Simulation summary

lone Mo adatom on two epitaxial Pd monolayers strained to the in-plane lattice of the underlying Cu(100)
functional: r2SCAN+rVV10
remark: a lower site may have been missed; the adatom is partly embedded, or the surface buckles under it; probably depends on the cell's size; functionals disagree on its spin; the added element's arrangement is assumed
energy change when the adatom swaps with a surface atom: -1.900 eV